First-principles data

A Mn atom occupying a Ni lattice site ($\mathrm{Mn_{Ni}}$) in YRh$_2$NiB (space group P2/m) (site fraction 1/6) was studied in v2-sregTM, where its density of states within about 0.4 eV of the Fermi level equals 0.346 states/eV per atom, its spin polarisation near the Fermi level equals -5.41 %, its net spin moment of the cell equals 2.11 μB and its largest spin moment on one atom equals 1.421 μB.

Within WC, a N atom occupying an O lattice site ($\mathrm{N_{O}}$) in CaCu$_6$O$_8$ (space group Fm$\bar{3}$m) (site fraction 1/32) is found to have a density of states within about 0.4 eV of the Fermi level of 0.486 states/eV per atom.

Within r2SCAN, CaTi2Ir2 (space group I4/mmm) is found to have a density of states within about 0.4 eV of the Fermi level of 0.693 states/eV per atom.

Au$_4$In$_3$Sn$_3$ (space group P3m1) was studied in optB88-vdW, where its density of states within about 0.4 eV of the Fermi level equals 0.370 states/eV per atom.

Cd substituting for Al in MnAl12 (space group Im-3) (1 in 24) was studied in PBEsol, where its density of states within about 0.4 eV of the Fermi level equals 0.325 states/eV per atom.

A Mg atom occupying a Cu lattice site ($\mathrm{Mg_{Cu}}$) (site 2 of 2) in Ni$_2$Ag$_2$Cu$_2$Al$_9$ (space group P3m1) (site fraction 1/6) was studied in PBEsol, where its density of states within about 0.4 eV of the Fermi level equals 0.254 states/eV per atom.

Within HSE06, a neutral Mg vacancy defect ($\mathrm{Vac_{Mg}}$) (site 5 of 5) in Mg$_{12}$InSn$_3$ (space group P4/mmm) (32 atoms per supercell) (remark: doubtful) is found to have a density of states within about 0.4 eV of the Fermi level of 0.309 states/eV per atom.

Within HSE06, a neutral Rh vacancy defect ($\mathrm{Vac_{Rh}}$) (site 2 of 3) in Rh$_3$NiAl$_6$ (space group P3m1) (30 atoms per supercell) is found to have a density of states within about 0.4 eV of the Fermi level of 0.366 states/eV per atom.

A Li atom occupying a Cu lattice site ($\mathrm{Li_{Cu}}$) (site 1 of 3) in La$_2$AuCu$_4$Sn$_3$ (space group C222) (site fraction 1/12) was studied in r2SCAN, where its density of states within about 0.4 eV of the Fermi level equals 0.419 states/eV per atom.

Within r2SCAN, a Ga atom occupying a Si lattice site ($\mathrm{Ga_{Si}}$) in Pt$_5$PbSi (space group P4/mmm) (site fraction 1/4) is found to have a density of states within about 0.4 eV of the Fermi level of 0.279 states/eV per atom.

Within rMS-RPBEl, an Al atom occupying a Pd lattice site ($\mathrm{Al_{Pd}}$) (next to 7 Pd and 5 Ti) in Ti$_2$Pd$_3$ (space group C2/m) (site fraction 1/18) is found to have a density of states within about 0.4 eV of the Fermi level of 0.789 states/eV per atom.

Within HSE06, a neutral Ra vacancy defect ($\mathrm{Vac_{Ra}}$) in Ra$_2$ScWO$_6$ (space group Fm$\bar{3}$m) (40 atoms per supercell) is found to have a density of states within about 0.4 eV of the Fermi level of 0.194 states/eV per atom.

A neutral Ag-on-Pd antisite ($\mathrm{Ag_{Pd}}$) in PdAgO$_3$ (space group Cmmm) (30 atoms per supercell) was studied in HSEsol, where its density of states within about 0.4 eV of the Fermi level equals 0.231 states/eV per atom.

Within BEEF-vdW, Ta substituting for Pd in Pd2In3 (space group P-3m1) (1 in 12) is found to have a density of states within about 0.4 eV of the Fermi level of 0.388 states/eV per atom.

A Co atom occupying a Pt lattice site ($\mathrm{Co_{Pt}}$) in Pt$_2$B (space group P6$_3$/mmc) (site fraction 1/16) was studied in rVV10, where its density of states within about 0.4 eV of the Fermi level equals 0.569 states/eV per atom, its spin polarisation near the Fermi level equals -11.32 % and its largest spin moment on one atom equals 1.321 μB.

Within PBEsol, Mg substituting for Au in TiAu2 (space group I4/mmm) (1 in 18) is found to have a density of states within about 0.4 eV of the Fermi level of 0.780 states/eV per atom, a spin polarisation near the Fermi level of 22.95 %, a net spin moment of the cell of 3.56 μB and a largest spin moment on one atom of 0.359 μB.

A Si atom occupying an Al lattice site ($\mathrm{Si_{Al}}$) in Nb$_4$AlC$_2$P (space group P$\bar{6}$m2) (site fraction 1/4) was studied in PBEsol, where its density of states within about 0.4 eV of the Fermi level equals 0.377 states/eV per atom.

A neutral Ag-on-Co antisite in Ti4CoAg (space group P4/mmm) (24-atom cell) was studied in PBEsol, where its density of states within about 0.4 eV of the Fermi level equals 0.726 states/eV per atom, its spin polarisation near the Fermi level equals 1.19 % and its largest spin moment on one atom equals 0.529 μB.

A Se atom occupying a Te lattice site ($\mathrm{Se_{Te}}$) in Sc$_2$AsTe (space group R$\bar{3}$m) (site fraction 1/7) was studied in HSE06, where its density of states within about 0.4 eV of the Fermi level equals 0.361 states/eV per atom.

A Ba atom occupying a Ca lattice site ($\mathrm{Ba_{Ca}}$) in CaPd$_2$P$_2$ (space group P2/m) (site fraction 1/6) was studied in r2SCAN, where its density of states within about 0.4 eV of the Fermi level equals 0.332 states/eV per atom.

Au substituting for Pd (next to 8 Pd and 4 Pt) in Pt2Pd3 (space group I4/mmm) (1 in 15) was studied in r2SCAN, where its density of states within about 0.4 eV of the Fermi level equals 1.544 states/eV per atom.

Pd$_6$CuGa (space group P4/mmm) was studied in WC, where its density of states within about 0.4 eV of the Fermi level equals 0.912 states/eV per atom.

Within r2SCAN, Hf$_{15}$PdN$_{16}$ (space group Fmm2) is found to have a density of states within about 0.4 eV of the Fermi level of 0.280 states/eV per atom.

Within optB88-vdW, a Lu atom occupying a Sn lattice site ($\mathrm{Lu_{Sn}}$) in D019 Ni$_3$Sn (site fraction 1/6) is found to have a density of states within about 0.4 eV of the Fermi level of 0.926 states/eV per atom.